Computed values

H-terminated Si(111) with one H per top-layer Si atom, etch step (*Si)GeCl3 + HF(g) → *SiH + GeCl3F(g) (HF breaking the last Ge-Si back bond), lateral cell area of 1.15 nm² by ωB97M-V//r2SCAN+rVV10 (remark: r2SCAN+rVV10 missed its lab check on barriers) → E(TS) − E(adsorbed state) 2.62 eV, ΔE_TS (relative to the separated reactants) 2.39 eV, transition-state energy relative to the adsorbed products 2.33 eV
a-SiO₂ (4.1 OH/nm²), reaction O-H* + Ru(acac)3 → O-Ru(acac)2* + Hacac (Ru(acac)3 = tris(acetylacetonato)ruthenium) at a full inhibitor layer of bis(dimethylamino)dimethylsilane (bound by SiMe2(NMe2)2 + H* → SiC4H12N* + C2H7N; 2.1 per nm²), lateral cell area: 1.45 nm² by HSE06-D3(BJ)//r2SCAN+rVV10 (remark: not checked against measurements; crowded by its periodic images; one patch of a glass that a learned potential made; the slab has a lower form) → surface reaction barrier starting from the adsorbed state 3.35 eV